Formula & Space group & Case & Theory & Remark & Result \\
\hline
TiMnCoSn & #216 & - & PBEsol+DMFT & - & largest local d moment surviving at long times in the paramagnet 0.355 μB; maximum instantaneous local moment of a d shell 1.887 μB \\
InSbGeTe4 & - & Cd incorporated on the In sublattice in a sheet, on 1 of 4 sublattice sites & PBEsol & doubtful & net μ_spin per cell 0.162 μB; largest local spin magnetic moment μ_spin 0.014 μB \\
WMo2Cr (110) surface & #99 & t_film = 8.7 Å & LDA & doubtful: it includes the strain energy of another functional's geometry & surface energy 3.30 J m⁻² \\
CaLa2Zn3 & P4/mmm & - & HSE06 & - & theoretical E_gap 0.00 eV \\
ordered InP0.5Sb0.5 (110) surface & #122 & t_film = 8.8 Å & rMS-RPBEl & - & ionization potential 4.82 eV \\
Ba2CoN2 & - & film, in (001) orientation,, ~13 Å thick, indexed on the ordered crystal's axes, outermost N replaced by O & HSE06 & - & magnetic moment 0.40 μB per atom \\
ScAlN2 & Pmc21 & Hg substituting for Al, 1 in 8 & PBEsol & doubtful: the moment doesn't fit the electron count, so bands are partly filled on this k-mesh & net μ_spin per cell 0.726 μB; largest local spin magnetic moment μ_spin 0.136 μB \\
zinc monoselenide (ZnSe) & - & Rh incorporated on the Zn sublattice, on 1 of 16 sublattice sites & LDA & - & net μ_spin per cell 2.999 μB; largest local spin magnetic moment μ_spin 1.548 μB \\
MgAg3Ga3 (0001) surface & #148 & t_film = 10.4 Å & OFR2 & doubtful & density of electronic states g(E) within roughly 0.2 eV on either side of the Fermi level 0.333 states/eV per atom \\
ordered Cd2Sn0.5Ge0.5O4 & #12 & neutral vacancy on the O sublattice (next to 1 Ge), pure-element reservoirs, 28-atom supercell & LDA & doubtful: it includes the strain energy of another functional's geometry & formation energy E_f 3.07 eV \\
ordered PbSe0.75Te0.25 & #139 & neutral H in an interstitial position, pure-element reservoirs, 40-atom supercell & r2SCAN+SOC & doubtful: it includes the strain energy of another functional's geometry & formation energy E_f 0.59 eV \\
Cr4AgZnTe4Se4 & #44 & - & r2SCAN+rVV10 & doubtful: it includes the strain energy of another functional's geometry & enthalpy of formation -0.56 eV atom⁻¹ \\